Calculated properties

Within HSE06 hybrid DFT, the complex formed by a substitutional phosphorus atom and a substitutional gallium atom in Si (remark: shallow levels aren't counted) is found to have a charge state stable across the entire band gap of 0 e. Within HSE06 hybrid DFT, the complex formed by a substitutional phosphorus atom and a substitutional aluminum atom in Ge (remark: shallow levels aren't counted) is found to have a charge state stable across the entire band gap of 0 e. The complex formed by an oxygen dopant on a nitrogen site and an indium dopant on a gallium site in GaN was studied in HSE06 hybrid DFT (remark: shallow levels aren't counted), where its charge state stable across the entire band gap equals 1 e. Within HSE06 hybrid DFT, In on Zn's site next to S on O's site in wurtzite ZnO in P63mc (remark: shallow levels aren't counted) is found to have a charge state stable across the entire band gap of 1 e. The complex formed by a silicon dopant on a gallium site and a silicon dopant on a gallium site in GaAs was studied in HSE06 hybrid DFT (remark: shallow levels aren't counted), where its charge state stable across the entire band gap equals 2 e.